{"compound": "tetragonal Mg7Sc", "space_group": "No. 139", "system": "neutral Mg antisite on the Sc site, supercell size: 72 atoms, chemical potential limit: Mg-rich", "method": "PBEsol", "formation energy [eV]": 0.3}
{"compound": "Hg2Zn4STe5", "space_group": "Cm", "system": "neutral Hg-on-Zn antisite (site 4 of 4), 36-atom cell, from the pure elements", "method": "HSE06", "remark": "doubtful: it includes the strain energy of another functional's geometry", "formation energy [eV]": 0.9}
{"compound": "orthorhombic Ta5V5Si6", "space_group": "No. 38", "system": "neutral N interstitial, 32-site supercell, all Δμ = 0 relative to the elemental phases", "method": "PBEsol", "formation energy [eV]": -3.7}
{"compound": "Al6PAs3Sb2", "space_group": "Pm", "system": "neutral Sb vacancy (site 2 of 2), 24-atom cell, from the pure elements", "method": "PET-OMat-S (machine-learned potential)", "formation energy [eV]": 3.0}
{"compound": "orthorhombic Y4Pd3Ge", "space_group": "No. 25", "system": "neutral vacancy on the Pd sublattice (site 2 of 3), 32-site supercell, all Δμ = 0 relative to the elemental phases", "method": "HSE06", "remark": "doubtful: it includes the strain energy of another functional's geometry", "formation energy [eV]": 2.3}
{"compound": "WSTe", "system": "neutral W antisite on the Te site in a sheet, 48-site supercell, all Δμ = 0 relative to the elemental phases", "method": "r²SCAN+rVV10", "formation energy [eV]": 5.1}
{"compound": "rhombohedral La6SnO12", "space_group": "No. 148", "system": "neutral vacancy on the La sublattice, 38-site supercell, all Δμ = 0 relative to the elemental phases", "method": "SevenNet-0 (machine-learned potential)", "formation energy [eV]": 13.3}
{"compound": "monoclinic Pd2AsSe", "space_group": "No. 14", "system": "neutral interstitial Se, 32-site supercell, all Δμ = 0 relative to the elemental phases", "method": "PET-MAD-S 1.6 (machine-learned potential)", "formation energy [eV]": 2.1}
{"compound": "tetragonal TaNb14Sn", "space_group": "No. 123", "system": "neutral Ta antisite on the Nb site (site 2 of 5), 32-site supercell, all Δμ = 0 relative to the elemental phases", "method": "r²SCAN", "formation energy [eV]": 0.1}
{"compound": "trigonal VW3CN3", "space_group": "No. 156", "system": "neutral vacancy on the C sublattice, 32-site supercell, all Δμ = 0 relative to the elemental phases", "method": "r²SCAN", "formation energy [eV]": 2.1}
{"compound": "cubic Ti6InBi", "space_group": "No. 200", "system": "neutral Bi antisite on the Ti site, 32-site supercell, all Δμ = 0 relative to the elemental phases", "method": "PBEsol", "formation energy [eV]": 0.7}
{"compound": "triclinic Mg3ZnGa4", "space_group": "No. 2", "system": "neutral Mg antisite on the Ga site, 32-site supercell, all Δμ = 0 relative to the elemental phases", "method": "SevenNet-l3i5 (machine-learned potential)", "formation energy [eV]": 0.2}
{"compound": "rhombohedral MgCd5S6", "space_group": "No. 146", "system": "neutral interstitial Cd, 24-site supercell, all Δμ = 0 relative to the elemental phases", "method": "r²SCAN", "formation energy [eV]": 2.5}
{"compound": "monoclinic Sn3Ge4SeTe6", "space_group": "No. 8", "system": "neutral Se antisite on the Te site (site 6 of 6), 42-site supercell, all Δμ = 0 relative to the elemental phases", "method": "PET-OMAD-S (machine-learned potential)", "remark": "doubtful", "formation energy [eV]": -0.2}
{"compound": "tetragonal Sc5SbTe4", "space_group": "No. 87", "system": "neutral C interstitial, 30-site supercell, all Δμ = 0 relative to the elemental phases", "method": "SCAN+rVV10", "remark": "doubtful: it includes the strain energy of another functional's geometry", "formation energy [eV]": 1.5}
{"compound": "MoCrC", "space_group": "P3m1", "system": "neutral Cr-on-Mo antisite, 27-atom cell, from the pure elements", "method": "PET-OMat-S (machine-learned potential)", "formation energy [eV]": 0.1}
{"compound": "CuS2", "space_group": "Pa-3", "system": "neutral Cu vacancy, 24-atom cell, S-rich", "method": "r²SCAN", "formation energy [eV]": 0.5}
{"compound": "hexagonal UPtAl", "space_group": "No. 189", "system": "neutral vacancy on the Pt sublattice (next to 6 Al and 3 U), 27-site supercell, all Δμ = 0 relative to the elemental phases", "method": "LDA", "remark": "doubtful: it includes the strain energy of another functional's geometry", "formation energy [eV]": 3.9}
{"compound": "tetragonal Sr2PdIn2Sn4", "space_group": "No. 139", "system": "neutral In antisite on the Sn site, 36-site supercell, all Δμ = 0 relative to the elemental phases", "method": "SevenNet-l3i5 (machine-learned potential)", "formation energy [eV]": -0.2}
{"compound": "tetragonal Pd6CuGa", "space_group": "No. 123", "system": "neutral C interstitial, 32-site supercell, all Δμ = 0 relative to the elemental phases", "method": "PBEsol", "formation energy [eV]": 1.7}
{"compound": "tetragonal Nb4WMo5", "space_group": "No. 123", "system": "neutral vacancy on the Mo sublattice (site 1 of 3), 40-site supercell, all Δμ = 0 relative to the elemental phases", "method": "PET-OMat-S (machine-learned potential)", "formation energy [eV]": 2.8}
{"compound": "Sr3Mg4Y", "space_group": "P4/mmm", "system": "neutral Y vacancy, 32-atom cell, from the pure elements", "method": "PBEsol", "formation energy [eV]": 1.3}
{"compound": "trigonal Zr6CN2", "space_group": "No. 162", "system": "neutral interstitial C, 27-site supercell, all Δμ = 0 relative to the elemental phases", "method": "r²SCAN", "formation energy [eV]": -2.2}
{"compound": "tetragonal Mg2LaZn4", "space_group": "No. 139", "system": "neutral interstitial La, 28-site supercell, all Δμ = 0 relative to the elemental phases", "method": "r²SCAN", "formation energy [eV]": 5.0}
{"compound": "AuGaSe2", "space_group": "P42/m", "system": "neutral Ga vacancy, 32-atom cell, from the pure elements", "method": "MACE-MPA-0 (machine-learned potential)", "formation energy [eV]": 2.9}
{"compound": "monoclinic SnGe3Si", "space_group": "No. 8", "system": "neutral vacancy on the Ge sublattice (next to 3 Si and 1 Sn), 30-site supercell, all Δμ = 0 relative to the elemental phases", "method": "PBEsol", "remark": "doubtful: it relaxed to a cell whose proportions differ from the given one's by over 8%", "formation energy [eV]": 1.3}
{"compound": "BaZn2Ga6", "space_group": "P4/mmm", "system": "neutral Zn vacancy, 36-atom cell, from the pure elements", "method": "PET-OMat-S (machine-learned potential)", "formation energy [eV]": 0.7}
{"compound": "TaSe4", "space_group": "C2/c", "system": "neutral Ar interstitial, 30-atom cell, Se-rich", "method": "PET-OMat-S (machine-learned potential)", "formation energy [eV]": 2.0}
{"compound": "tetragonal Si2C", "space_group": "No. 119", "system": "neutral vacancy on the Si sublattice (next to 2 C), supercell size: 54 atoms, chemical potential limit: Si-rich", "method": "r²SCAN+rVV10", "remark": "doubtful", "formation energy [eV]": -0.2}
{"compound": "rhombohedral LaFe2Si", "space_group": "No. 160", "system": "neutral vacancy on the Si sublattice, 32-site supercell, all Δμ = 0 relative to the elemental phases", "method": "PET-OMat-S (machine-learned potential)", "formation energy [eV]": 2.9}
{"compound": "tetragonal EuRhSi3", "space_group": "No. 107", "system": "neutral vacancy on the Si sublattice (5-fold site), 25-site supercell, all Δμ = 0 relative to the elemental phases", "method": "PBEsol", "formation energy [eV]": 2.2}
{"compound": "orthorhombic Pb4F7I", "space_group": "No. 63", "system": "neutral vacancy on the Pb sublattice (11-fold site), 24-site supercell, all Δμ = 0 relative to the elemental phases", "method": "HSE06", "remark": "doubtful: the cell's symmetry or starting geometry may have kept it from a lower structure", "formation energy [eV]": 5.6}